Computed values

With ωB97M(2)//PBE0-D3(BJ), we obtain for the gas-phase reaction HfEtCl3 → HfEtCl2 + Cl (remark: not checked against measurements) a bond strength as the dissociation enthalpy at T = 298 K of 526.1 kJ/mol.
Calculations on the gas-phase reaction Co(iPr-fmd)2 → Co(iPr-fmd) + iPr-fmd (iPr-fmd: N,N'-diisopropylformamidinato) with PBE0-D3(BJ) (remark: not checked against measurements) yield a bond strength as the dissociation enthalpy at T = 298 K of 400.1 kJ/mol and a reaction entropy at 298 K and 1 bar of 204 J/(mol K).
With PBE0-D3(BJ), we obtain for the gas-phase reaction HfH2 → HfH + H (remark: not checked against measurements; spin-orbit coupling is treated only roughly) a bond strength as the dissociation enthalpy at T = 298 K of 293.8 kJ/mol and a reaction entropy at 298 K and 1 bar of 99 J/(mol K).
Calculations on the gas-phase reaction Al(CF3)Cl2 → AlCl2 + CF3 with PBE0-D3(BJ) (remark: not checked against measurements) yield a bond strength as the dissociation enthalpy at T = 298 K of 293.7 kJ/mol and a reaction entropy at 298 K and 1 bar of 160 J/(mol K).
With PBE0-D3(BJ), we obtain for the gas-phase reaction GaMe2(SiMe3) → GaMe2 + SiMe3 (remark: not checked against measurements) a bond strength as the dissociation enthalpy at T = 298 K of 274.0 kJ/mol and a reaction entropy at 298 K and 1 bar of 150 J/(mol K).
With r2SCAN-D4//PBE0-D3(BJ), we obtain for the gas-phase reaction SEt → S + Et (remark: not checked against measurements) a bond strength as the dissociation enthalpy at T = 298 K of 293.7 kJ/mol.
Calculations on the gas-phase reaction TaF5(NMe3) → TaF5 + NMe3 with ωB97M(2)//PBE0-D3(BJ) (remark: not checked against measurements) yield a bond strength as the dissociation enthalpy at T = 298 K of 146.2 kJ/mol.
With CCSD(T)//PBE0-D3(BJ), we obtain for the gas-phase reaction Si(NHEt)(NMe2)3 → Si(NMe2)3 + NHEt (remark: not checked against measurements) a bond strength as the dissociation enthalpy at T = 298 K of 441.0 kJ/mol.